DFT results

cadmium indium selenide CdIn$_{2}$Se$_{4}$ (No. 82), on the lattice of CdGa2Se4 / GLLB-SC / computed band gap 1.71 eV [experiment: unstrained CdIn2Se4 (β, I-4): band gap = 1.3 eV (indirect, absorption edge)]